DFT results

r²SCAN+rVV10 run on Rh(111)/w-Al0.67Sc0.33N(0001)/Rh(111) capacitor in short circuit, 8 cation planes thick, ordered alloy with zigzag chains of the rarer cation, fcc Rh strained to fit the film, abrupt single-domain model, polarized from bottom to top, with one N moved from the film's outermost layer into the electrode at the bottom interface, one per 83 Å², neutral cell (remark: not checked against measurements) finished: relaxed vacancy–Sc nearest-neighbor distance = 2.00 Å, relaxed vacancy–Rh nearest-neighbor distance = 1.52 Å, relaxed vacancy–N nearest-neighbor distance = 2.82 Å, relaxed vacancy–Al nearest-neighbor distance = 1.84 Å, nearest Rh distance from the moved N, relaxed geometry = 1.99 Å